{"compound": "hexagonal In1 Li2", "space_group": "P6/mmm", "system": "compare: structure", "method": "PBEsol against the same structure", "relative energy ΔE_PBEsol referenced to the lower-energy structure reported for the trial [meV per atom]": 21}
{"compound": "RhTe2", "space_group": "Pa-3", "system": "compare: structure", "method": "PBEsol against the same structure relaxed again", "relative energy ΔE_PBEsol referenced to the lower-energy structure reported for the trial [meV per atom]": 7}